| Crystal | Functional | Remark | Shortest distance to an Co atom at the transition state of the lowest-barrier hop [angstrom] | h_TS of the easiest hop (zero at the clean surface's outermost atom) [angstrom] | Bader partial charge at the lowest-barrier hop's transition state [e] | abs(m_s) of the adatom from Hirshfeld partitioning, saddle point of the lowest-barrier hop [μ_B] |
|---|---|---|---|---|---|---|
| a single V adatom on Co(0001) | RPBE | functionals disagree on its spin | 2.22 | 1.75 | 0.65 | 2.35 |